Simulation summary

LDA run on Li3VTe4 in P-43m finished: theoretical band-gap energy = 0.9 eV
HSE06 run on VZr4Ge3 in I4/mcm, no. 140 finished: theoretical band-gap energy = 0.0 eV
PBEsol run on CuRuMoNb in F-43m, no. 216 finished: theoretical band-gap energy = 0.0 eV
PBEsol+DMFT run on NiCu2Ir in I4/mmm, no. 139, under biaxial strain of -2.4% in the (100) plane finished: theoretical band-gap energy = 0.0 eV
HSE06 run on CdCaPH in P6_3mc, no. 186 finished: theoretical band-gap energy = 1.8 eV
HSE06 run on Ga3ZnLa in I-4m2, no. 119 finished: theoretical band-gap energy = 0.0 eV
HISS run on C18H12N2O2 in C2, no. 5 finished: theoretical band-gap energy = 3.9 eV
sX-LDA run on C14H24Ge2 in C2/m, no. 12, external pressure of 2 GPa finished: theoretical band-gap energy = 4.9 eV
HSE06 run on Zn4CdS2Se3 in R3m, no. 160, under biaxial strain of -2.4% in the (0001) plane finished: theoretical band-gap energy = 2.3 eV
HSE06 run on IrFe3Hf4 in P4/mmm, no. 123 finished: theoretical band-gap energy = 0.0 eV
AM05 run on GeSi5N8 in F-43m, no. 216 finished: theoretical band-gap energy = 3.4 eV
LDA run on Nb9Ta in P4/mmm, no. 123 finished: theoretical band-gap energy = 0.0 eV